formula  symmetry  functional  remark  net magnetic moment μ [μB/atom]
GeV2O4(OH)2  Pnma  r2SCAN+U  -  0.0
tetragonal ZnLiNaSiTe4  I-4  HSE06  -  0.0
Sr23CePoTe7O48  P-1  r2SCANh  -  0.0
trigonal YTbF6  P321  r²SCAN  4f moments left out  0.0
hexagonal ordered GeAs0.5P0.5  P6_3mc  HSE06  -  0.0
monoclinic Mo2NbCrO10  P2_1/m  r2SCAN+U  -  0.0
tetragonal Y13N15  P4/mmm  r²SCAN  -  0.0
orthorhombic Ag47TlS24  Amm2  r2SCANh  -  0.0
Ca9W2O9  P4/nmm  r²SCAN  -  0.0
cubic Ta2Ti2Ba3O12  Pn-3m  HSE06  -  0.0
monoclinic SrCa14EuO32  Cm  r²SCAN  the magnetic order is undecided  0.1
tetragonal PaLaO4  I4_1/amd  HSE06  -  0.0
monoclinic SrRb2B3CN2  C2  r2SCAN+rVV10  the magnetic order is undecided  0.0
monoclinic Al2MgNaSbTe3  Cm  r2SCAN+rVV10  -  0.0
trigonal TiSi2N4  P-3m1  r2SCAN+rVV10  -  0.0
orthorhombic CoMgP  Pnma  r²SCAN  -  0.0